Computed values

1. dissociation of adsorbed MoOCl₃ into MoCl₃* and O* on Si-terminated Mo₅Si₃(110): optB88-vdW//rev-vdW-DF2 (remark: the same calculation in rev-vdW-DF2 missed its lab check; a bond is so stretched that an adsorbate may be little more than its pieces; the barrier may be far too high, as the path may not begin at the reactant's lowest pose) transition-state energy relative to the adsorbed reactant 0.71 eV
2. reaction Rh(CH2CHCHCH2)(Cp)* → Rh(CH2CHCCH2)(Cp)* + H* on Rh(111) precovered with 10.2 O per nm², A = 1.57 nm²: optB88-vdW//rev-vdW-DF2 (remark: the same calculation in rev-vdW-DF2 missed its lab check on clean surfaces' barriers; an adsorbate's ring lies on the surface, and has nearly left its metal) transition-state energy relative to the adsorbed reactant 1.16 eV
3. reaction Hf(MeCp)2N* → Hf(MeCp)2* + N* on Hf/N-terminated HfN(100): optB88-vdW//rev-vdW-DF2 (remark: the same calculation in rev-vdW-DF2 missed its lab check; an adsorbate's ring lies on the surface, and has nearly left its metal; the barrier may be far too high, as the path may not begin at the reactant's lowest pose) transition-state energy relative to the adsorbed reactant 2.70 eV
4. reaction SiH3CH3* → SiH2CH3* + H* on Si-terminated PtSi(011) (axes b < a < c) precovered with 3.8 CH2CHCH2 per nm², A = 1.58 nm²: rev-vdW-DF2 (remark: this method missed its lab check on clean surfaces' barriers) transition-state energy relative to the adsorbed reactant 0.90 eV, reverse activation barrier from the separately adsorbed products 1.30 eV, ETS relative to the gas-phase reactant 0.53 eV, ETS(covered) − ETS(clean), both relative to the gas phase 0.48 eV
5. the reaction Si3H8* → SiH3SiH2* + SiH3* on Si-terminated TaSi2(10-12) precovered with 3.9 N(CH3)2 per nm², 1.53 nm² cell: RPBE//rev-vdW-DF2 (remark: an adsorbed state may be short-lived; it may split as it lands; the surface itself rearranges; the layer rearranges into a higher form than its reference, and a lower one may exist; only an estimate, as no saddle converged; the reactant is unbound in this method, so this means little) transition-state energy relative to the adsorbed reactant 2.24 eV
6. reaction AlI3* → AlI2* + I* on Al-terminated γ-TiAl(110) precovered with 17.5 F per nm², A = 1.37 nm²: optB88-vdW//rev-vdW-DF2 (remark: the same calculation in rev-vdW-DF2 missed its lab check on clean surfaces' barriers; the surface itself rearranges; the layer rearranges into a higher form than its reference, and a lower one may exist; it may split as it lands; the layer has a lower arrangement that the search missed; the layer rearranges into a lower form than its reference; the search may have missed a lower arrangement of the layer; may include a further rebuilding of the surface; the path may rise further; only an estimate, as no saddle converged) transition-state energy relative to the adsorbed reactant 0.54 eV
7. CH₃CH₂C* → CH₃CHC* + H* on Al/Cu-terminated θ-CuAl₂(101): r²SCAN+rVV10//rev-vdW-DF2 (remark: the same calculation in rev-vdW-DF2 missed its lab check) transition-state energy relative to the adsorbed reactant 0.87 eV
8. the reaction SiHBr2* → SiHBr* + Br* on Mo/Si-terminated tetragonal MoSi2(110): r²SCAN+rVV10//rev-vdW-DF2 (remark: the same calculation in rev-vdW-DF2 missed its lab check; the saddle has no imaginary mode on a rigid slab; the saddle is mainly another motion than the bond's breaking) transition-state energy relative to the adsorbed reactant 0.28 eV
9. dissociation of adsorbed BH₂OC(CH₃)(CHC(CH₃)(O)) into acac* and BH₂* on Co(0001), acac: acetylacetonate: rev-vdW-DF2 (remark: this method missed its lab check; a lower, chelated state may have been missed) transition-state energy relative to the adsorbed reactant 0.86 eV
10. dissociation of adsorbed AlH₂F into AlHF* and H* on Al-terminated NiAl(100): RPBE//rev-vdW-DF2 transition-state energy relative to the adsorbed reactant 0.39 eV, ETS relative to the gas-phase reactant -1.80 eV
11. reaction CH₃NC* → CH₂NC* + H* on Ni-terminated δ-Ni₂Si(100) (axes b < a < c) precovered with 15.3 Si per nm², A = 1.05 nm²: rev-vdW-DF2 (remark: this method missed its lab check on clean surfaces' barriers; the barrier may be too high, as the path starts above the reactants' lowest state; the surface itself rearranges) transition-state energy relative to the adsorbed reactant 1.17 eV, reverse activation barrier from the separately adsorbed products 1.09 eV, ETS(covered) − ETS(clean), both relative to the gas phase 0.46 eV
12. splitting of surface-bound CHCHNH into surface-bound CHCHN and one hydrogen adatom on the nickel/silicon-terminated (010) face of NiSi (b the shortest axis, c the longest): RPBE//rev-vdW-DF2 transition-state energy relative to the adsorbed reactant 1.23 eV
13. elementary step SiH₂Cl₂* → SiHCl₂* + H* on CoSi₂(111) (Si termination) with N,N'-diisopropylacetamidinate pre-adsorbed at 1.3 per nm², 1.49 nm² cell, iPr-amd: N,N'-diisopropylacetamidinate: RPBE//rev-vdW-DF2 (remark: the reactant is unbound in this method, so this means little) transition-state energy relative to the adsorbed reactant 1.69 eV
14. dissociation of adsorbed WOCl₄ into WCl₄* and O* on Si-terminated WSi₂(112) (tetragonal phase) bearing 3.2 N(CH₃)₂ per nm², A = 1.24 nm²: optB88-vdW//rev-vdW-DF2 (remark: the same calculation in rev-vdW-DF2 missed its lab check on clean surfaces' barriers; the barrier may be far too high, as the path may not begin at the reactant's lowest pose; the surface itself rearranges; the path may rise further; only an estimate, as no saddle converged) transition-state energy relative to the adsorbed reactant 1.43 eV
15. elementary step CH₃CH(CH₃)OH* → CH₃C(CH₃)OH* + H* on N(CH₃)₂-covered Mo(110) with 4.5 preadsorbed N(CH₃)₂ per nm², A = 1.12 nm²: r²SCAN+rVV10//rev-vdW-DF2 (remark: the same calculation in rev-vdW-DF2 missed its lab check on clean surfaces' barriers; the layer rearranges into a higher form than its reference, and a lower one may exist) transition-state energy relative to the adsorbed reactant 1.72 eV, ETS relative to the gas-phase reactant 1.35 eV
16. H₂O* → OH* + H* on Ir(111) with 2.5 Me-amd per nm², 1.61 nm² cell, Me-amd: N,N'-dimethylacetamidinate: r²SCAN+rVV10//rev-vdW-DF2 (remark: the same calculation in rev-vdW-DF2 missed its lab check on clean surfaces' barriers) transition-state energy relative to the adsorbed reactant 0.77 eV, reverse activation barrier from the separately adsorbed products 0.65 eV, ETS relative to the gas-phase reactant 0.15 eV